regular Si-Si bond with added H and Cl near the interface of SiO2 on Si(001) (model 2), in the silicon, 1.9 Å away from interface 1
functional: HISS
remark: one site in one model; not checked against measurements
binding energy (positive if bound) relative to a free H atom and a free Cl atom (charge +2 before and after): 4.39 eV
binding energy (positive if bound) relative to a free H atom and a free Cl atom (charge +1 before and after): 4.53 eV
binding energy (positive if bound) relative to a free H atom and a free Cl atom (charge 0 before and after): 4.70 eV
binding energy (positive if bound) relative to a free H atom and a free Cl atom (Fermi level at the VBM of Si): 4.70 eV
binding energy (positive if bound) relative to a free H atom and a free Cl atom (Fermi level at mid-gap of Si): 4.70 eV
binding energy (positive if bound) relative to a free H atom and a free Cl atom (Fermi level at the CBM of Si): 4.70 eV